Crystal & Case & Method & Remark & Result \\
\hline
amorphous WO3 with 4.1 OH per nm² (a model of tungsten's native oxide) & reaction O-H* + HfCl4 → O-HfCl3* + HCl at a full inhibitor layer of trimethoxy(propyl)silane (bound by Si(nPr)(OMe)3 + H* → SiC5H13O2* + CH4O; 2.0 per nm²), less one molecule per cell,, 1.46 nm² cell & rev-vdW-DF2//r2SCAN+rVV10 & not checked against measurements; one patch of a glass that a learned potential made; other bonds change too & ΔE, separated reactants → adsorbed products -0.59 eV; reaction energy from the separated reactants to the separated products -0.21 eV \\
a-Al2O3 (7.2 OH/nm²) & GaCl3 adsorbed on a full inhibitor layer of aniline (bound by aniline + OH* → C6H6N* + H2O; 4.5 per nm²), cell footprint 1.11 nm², gas pressure set to 10 Pa & transition-state theory on ωB97M-V//r2SCAN+rVV10 & not checked against measurements; one patch of a glass that a learned potential made; the slab has a lower form; with estimated vibrations & log10 θeq of the intact molecule at 250 °C, neglecting reactions -10.1 \\
clean (100)-oriented TiN surface & reaction Mo(CO)6 → Mo(CO)5* + CO* at a full inhibitor layer of pyridine (bound by pyridine → C5H4N* + ½ H2; 4.5 per nm²), less one molecule per cell,, cell footprint 1.78 nm², gas pressure set to 10 Pa & transition-state theory on rev-vdW-DF2//r2SCAN+rVV10 & not checked against measurements; with estimated vibrations & log10 kr (reverse reaction, kr in s⁻¹) at 250 °C 5.3 \\
Cu (110), bare & HfCl4 adsorbed on a full inhibitor layer of butanethiol (bound by BuSH → C4H9S* + ½ H2; 5.6 per nm²), less one molecule per cell,, 1.08 nm² periodic slab model & transition-state theory on r2SCAN+rVV10 & not checked against measurements; with estimated vibrations & Arrhenius parameter Ea of molecular desorption at 250 °C 0.37 eV; log10 of the frequency factor for molecular desorption in s⁻¹ at 250 °C 16.5; log10 of the molecular desorption rate constant in s⁻¹ at 150 °C 12.0; log10 of the molecular desorption rate constant in s⁻¹ at 250 °C 12.9 \\
a-SiO2 (4.1 OH/nm²) & (1,3-cyclohexadiene)(methylcyclopentadienyl)iridium adsorbed on a full inhibitor layer of (dimethylamino)trimethylsilane (bound by SiMe3(NMe2) + H* → SiC3H9* + C2H7N; 2.8 per nm²), 1.45 nm² periodic slab model & transition-state theory on ωB97M-V//r2SCAN+rVV10 & not checked against measurements; one patch of a glass that a learned potential made; the slab has a lower form; with estimated vibrations & log10 of the molecular desorption rate constant in s⁻¹ at 150 °C 10.5; log10 of the molecular desorption rate constant in s⁻¹ at 250 °C 12.0; log10 of the molecular desorption rate constant in s⁻¹ at 350 °C 13.0 \\
a-Ta2O5 (4.7 OH/nm²) & reaction MoCl5 → MoCl4* + Cl* at a full inhibitor layer of butanethiol (bound by BuSH + OH* → C4H9S* + H2O; 3.1 per nm²), less one molecule per cell,, cell footprint 1.27 nm², gas pressure set to 10 Pa & transition-state theory on optB88-vdW//r2SCAN+rVV10 & not checked against measurements; from a constrained structure, not a true saddle; in the adsorbed product the ligand only bridges to the surface; no saddle was found; one patch of a glass that a learned potential made; other bonds change too; the inhibitors move aside, over an unknown barrier; the product can fall back, so it assumes a further step that takes 1 s; the slab has a lower form; with estimated vibrations & base-10 logarithm of the per-site net rate in s⁻¹ at 250 °C, assuming no competing reactions -1.9; base-10 logarithm of the per-site net rate in s⁻¹ at 400 °C, assuming no competing reactions -3.7; base-10 logarithm of the per-site net rate in s⁻¹ at 550 °C, assuming no competing reactions -5.5 \\
amorphous MoO3 with 4.1 OH per nm² (a model of molybdenum's native oxide), carrying the product of O-H* + Ru(EtCp)2 → O-Ru(EtCp)* + EtCpH & H2 adsorbed, 1.46 nm² periodic slab model & transition-state theory on r2SCAN+rVV10 & not checked against measurements; one patch of a glass that a learned potential made; the reference surface relaxed to a lower form & Arrhenius parameter Ea of molecular desorption at 250 °C 0.00 eV; log10 of the frequency factor for molecular desorption in s⁻¹ at 250 °C 12.6; log10 of the molecular desorption rate constant in s⁻¹ at 150 °C 12.6; log10 of the molecular desorption rate constant in s⁻¹ at 250 °C 12.6; log10 of the molecular desorption rate constant in s⁻¹ at 350 °C 12.6; log10 of the molecular desorption rate constant in s⁻¹ at 450 °C 12.5 \\
bare Ru(0001) versus hydroxylated monoclinic HfO2(-111), with 2.3 terminal OH and 2.3 bridging OH per nm² & initial uptake of bis(ethylcyclopentadienyl)ruthenium with no inhibitor, under 10 Pa of precursor & transition-state theory on optB88-vdW//r2SCAN+rVV10 (no better than guessing on published processes) & r2SCAN+rVV10 missed its lab check on sticking probabilities; first steps on ideal surfaces, not a film's selectivity; this approach missed its lab check on selectivity; uptake on Ru(0001) may be too high; uptake on crystalline HfO2 may be too high & log10 of the uptake rate on Ru(0001) over that on crystalline HfO2 (150 °C) 16.4; log10 of the uptake rate on Ru(0001) over that on crystalline HfO2 (250 °C) 13.1; log10 of the uptake rate on Ru(0001) over that on crystalline HfO2 (350 °C) 11.1 \\
bare TaN(100) (cubic, distorted) & reaction Hf(NMe2)4 → Hf(NMe2)3* + NMe2* (Hf(NMe2)4 = tetrakis(dimethylamido)hafnium) at a full inhibitor layer of acetic acid (bound by AcOH → C2H3O2* + ½ H2; 5.2 per nm²), less one molecule per cell,, 1.54 nm² periodic slab model & r2SCAN+rVV10 & not checked against measurements; an unconfirmed saddle; the ideal slab's distortion is peculiar to this cell & TS energy on the inhibited surface relative to that on the uninhibited surface, each at its best site 4.53 eV \\
W (110), bare & HfCl4 adsorbed on a full inhibitor layer of acetone (bound by acetone → C3H5O* + ½ H2; 4.7 per nm²), 1.48 nm² periodic slab model & r2SCAN+rVV10 & not checked against measurements; the adsorbed precursor has a lower state, perhaps behind a barrier & ΔE_ads for the molecularly adsorbed state (negative = stable) -0.47 eV \\
OH/H-terminated Si(100)-(2×1) (one of each per dimer, all OH on the same side of the dimer row) & reaction Si-H* + Ru(dmbd)(CO)3 → Si-Ru(CO)3(dmbd·H)* (Ru(dmbd)(CO)3 = tricarbonyl(2,3-dimethylbutadiene)ruthenium), 1.18 nm² periodic slab model & optB88-vdW//r2SCAN+rVV10 & r2SCAN+rVV10 missed its lab check on barriers; the saddle may be that of another motion & ETS − EIS, with the adsorbed state as initial state (IS) 1.36 eV; saddle-point energy relative to the isolated reactants 0.51 eV \\
NH2/OH/NH-terminated amorphous Si2N2O (1.7, 3.4 and 3.4 groups/nm², respectively) & reaction N-H* + Ru(dmbd)(CO)3 → N-Ru(CO)3(dmbd·H)* (Ru(dmbd)(CO)3 = tricarbonyl(2,3-dimethylbutadiene)ruthenium), 1.18 nm² periodic slab model & r2SCAN+rVV10 & not checked against measurements; its edge-sharing tetrahedra may be unusually reactive; one patch of a glass that a learned potential made; the slab has a lower form & ΔE, separated reactants → adsorbed products 0.65 eV \\